Calculated properties

Within HSE06, the (10-10) surface of Ag<sub>2</sub>GaPdY<sub>4</sub> (R-3m) (film thickness 5.8 Å) is found to have a density of states within about 0.2 eV of the Fermi level of 0.700 states/eV per atom.

AlCuGe (F-43m) was studied in r²SCAN+D3(BJ)-ATM+SOC, where its density of states within about 0.2 eV of the Fermi level equals 0.231 states/eV per atom and its mean Fermi velocity equals 9.935 10⁵ m/s.

Within HSEsol, SSb<sub>4</sub>Sc<sub>5</sub> (I4/mmm) is found to have a density of states within about 0.2 eV of the Fermi level of 0.211 states/eV per atom.

Within LDA, the (110) surface of ordered TaW<sub>0.2</sub>Mo<sub>0.8</sub> (P4/mmm) (film thickness 9.0 Å) (remark: doubtful) is found to have a density of states within about 0.2 eV of the Fermi level of 0.768 states/eV per atom.